Calculated properties

polar orthorhombic (Pca21) HfO2 (clamped to the polar phase's (001) plane at -1% biaxial strain, in its own lowest orientation) was studied in DFT-LDA (remark: not checked against measurements), where its shortest edge of the pseudocubic cell equals 4.928 Å, its middle edge of the pseudocubic cell equals 5.032 Å and its longest edge of the pseudocubic cell equals 5.131 Å.
Within r²SCAN, a single N-for-O substitution in amorphous-phase InGaZnO4 (charge 0, with N bonded to Ga at 1.99 Å, In at 2.12 Å, In at 2.18 Å, In at 2.52 Å) (remark: a learned potential made the glass) is found to have a Bader charge of that N of -1.20 e.
CH3COOH adsorbed on clean InP(110) (adsorbed as the whole molecule, 0.68 per square nanometre) was studied in r²SCAN+rVV10, where its deformation energy of the surface equals 0.08 eV, its deformation energy of the adsorbate equals 0.11 eV, its interaction energy of the deformed adsorbate and surface equals -1.33 eV and its nonlocal dispersion term of the adsorption energy equals -0.23 eV.
A Ga atom (bonded to 4 O; 3.54 Å from the defect) at an O vacancy holding one H (charge -1; as H on metal; the missing O was bonded to 3 In and 1 Zn; nearest metals Ga at 1.6 Å, In at 1.7 Å, In at 2.4 Å, Zn at 3.0 Å and In at 3.6 Å) in amorphous In-Ga-Zn-O (In:Ga:Zn = 2:1:1) was studied in r²SCAN (remark: such values missed their lab check; a learned potential made the glass; metals trap two of the electrons, and in HSE06 such forms are almost never as stable as charge +1), where its quadrupole coupling C_Q of ⁷¹Ga equals -11.1 MHz and its field-gradient asymmetry η equals 0.54.
gaseous SiClBr2 (name: dibromochlorosilyl radical) was studied in ωB97M-V//ωB97X-D3(BJ) (remark: not checked against measurements), where its vertical ionization energy equals 8.75 eV, its vertical electron affinity equals 2.15 eV, its adiabatic electron affinity equals 3.15 eV and its anion vertical detachment energy equals 3.86 eV.
CH3NCNCH3 adsorbed on silicon-terminated CoSi2(111) after deposition of 16.1 at./nm² of silicon (periodic surface cell of 1.12 square nanometres) was studied in rev-vdW-DF2 (remark: this method missed its lab check on clean surfaces), where its adsorption energy (negative if bound) equals -1.63 eV and its change in adsorption energy from the clean surface (positive if weaker) equals 0.81 eV.
Within HSE06 on r²SCAN geometries, an O atom (bonded to 2 In and 1 Ga; 2.88 Å from the defect) at an O vacancy holding one H (charge +1; as H on metal; the missing O was bonded to 1 In, 1 Ga and 2 Zn; nearest metals Ga at 1.8 Å, Zn at 2.0 Å, Zn at 2.4 Å, In at 2.6 Å and Zn at 3.5 Å) in amorphous In-Ga-Zn-O (In:Ga:Zn = 2:1:3) (remark: such values missed their lab check; a learned potential made the glass) is found to have a quadrupole coupling C_Q of ¹⁷O of 4.89 MHz.
The reaction Hf(NMe2)4 → C8H23HfN4* + H* (by C-H scission; Hf(NMe2)4 = tetrakis(dimethylamido)hafnium) at a full inhibitor layer of butanoic acid (bound by nPrCOOH → C4H7O2* + ½ H2; 6.3 per nm²), less one molecule per cell, on bare ruthenium(0001) (1.57 nm² surface unit cell, gas-phase pressure of 10 Pa) was studied in transition-state theory on rev-vdW-DF2//r²SCAN+rVV10 (remark: not checked against measurements; with estimated vibrations), where its Arrhenius activation energy of the reaction from the adsorbed state (250 °C) equals 2.35 eV, its log10 of the rate constant of the reaction from the adsorbed state in s⁻¹ (250 °C) equals -14.0 and its log10 of the reaction probability per collision (250 °C) equals -29.5.
Within HSEsol, a tin substitutional on hafnium in HfSiO4 in I4_1/amd, no. 141 (lowest-energy configuration for each charge state) (remark: not checked against measurements) is found to have a lowest principal value of the elastic dipole (positive if it expands the crystal) (charge -2, Fermi level at the valence band top) of 26.8 eV, a middle principal value of the elastic dipole (positive if it expands the crystal) (charge -2, Fermi level at the valence band top) of 26.8 eV and a highest principal value of the elastic dipole (positive if it expands the crystal) (charge -2, Fermi level at the valence band top) of 29.1 eV.
Within transition-state theory on r²SCAN+rVV10, the reaction Si3H8 → SiH(SiH3)2* + H* on OH-terminated amorphous Al2O3 (7.2 OH nm⁻²) (1.11 nm² surface unit cell, gas-phase pressure of 10 Pa) (remark: this method missed its lab check on sticking probabilities; a higher saddle may lie on the way; a product has no bond to the surface, and might desorb; includes a surface proton's move; one patch of a glass that a learned potential made; the product can fall back, so it assumes a further step that takes 1 s; the slab has a lower form; with estimated vibrations) is found to have a log10 of the net rate per site in s⁻¹, ignoring competing reactions (150 °C) of -12.7, a log10 of the net rate per site in s⁻¹, ignoring competing reactions (250 °C) of -13.1, a log10 of the net rate per site in s⁻¹, ignoring competing reactions (350 °C) of -13.4 and a log10 of the net rate per site in s⁻¹, ignoring competing reactions (450 °C) of -13.6.
An O atom (bonded to 1 In, 1 Ga and 1 Zn; 3.36 Å from the defect) at interstitial H (charge +1; as a hydroxyl; nearest metals In at 2.6 Å, Ga at 2.6 Å, In at 2.7 Å, Ga at 2.7 Å and Ga at 3.0 Å) in amorphous In-Ga-Zn-O (In:Ga:Zn = 2:2:1) was studied in r²SCAN (remark: such values missed their lab check; a learned potential made the glass), where its quadrupole coupling C_Q of ¹⁷O equals -3.45 MHz and its field-gradient asymmetry η equals 0.78.
polar orthorhombic (Pca21) HfO2 with Ba on 3.12% of the cation sites and compensating vacancies on 1.56% of the O sites ((111) film, -1% biaxial strain, Hf31BaO63 SQS cell, homogeneous polarization switching via Pbcm with O crossing the cation planes) was studied in DFT-LDA (remark: not checked against measurements), where its switching barrier equals 148.0 meV per formula unit, its energy of the reversed state relative to the start, with the dopants left in place equals -2.7 meV per formula unit and its spontaneous polarization (half the charge switched along c) equals 63.3 μC/cm².
Within HSE, Ge on N's site in wurtzite GaN in P63mc (charge +2, spin 3/2, about C3v symmetry, nucleus: Ga with 3 N at 1.90 Å and 1 Ge at 2.41 Å, 2.41 Å from the atom with the most spin) (remark: the isotropic part lacks core polarization) is found to have an isotropic ⁶⁹Ga hyperfine coupling a of -59.9 MHz and an axial ⁶⁹Ga hyperfine coupling b (A∥ = a + 2b) of 15.3 MHz.
Substitutional zinc neighboring substitutional aluminum in c-Si (charge 0, spin 1/2, about Cs symmetry, nucleus: Si with 1 Zn at 2.32 Å and 3 Si at 2.33 to 2.36 Å, 4.06 Å from the atom with the most spin) was studied in DD-PBE0 on HSE06 geometries (remark: the cell is far too small for this state; rough, as it's sensitive to the k-mesh; the isotropic part lacks core polarization), where its isotropic ²⁹Si hyperfine coupling a equals 9.09 MHz and its axial ²⁹Si hyperfine coupling b (A∥ = a + 2b) equals -1.41 MHz.
polar orthorhombic (Pca21) HfO2 with Nd on 6.25% of the cation sites and compensating vacancies on 1.56% of the O sites ((111) film at 0% biaxial strain, one quasi-random Hf30Nd2O63 cell, single domain, axis 1 the long one and 3 along the polarization as counted from fluorite) was studied in r²SCAN+rVV10 (remark: not checked against measurements), where its piezoelectric constant d33,f of a clamped film (along its normal) equals -2.65 pm/V.
Within r²SCAN+rVV10, tellurium-doped Hf0.5Zr0.5O2, monoclinic P21/c polymorph, 6.25% cation-site doping (fully relaxed, single Hf15Zr15Te2O64 SQS) is found to have a mean static permittivity (at fixed strain) of 19.5, a lowest principal static permittivity (at fixed strain) of 16.5, a middle principal static permittivity (at fixed strain) of 20.8 and a highest principal static permittivity (at fixed strain) of 21.3.